Simulation summary

monoclinic InGeHSe4 [P2], element: Se
functional: r²SCAN
mean Se 3d5/2 core-level shift due to screening: 0.54 eV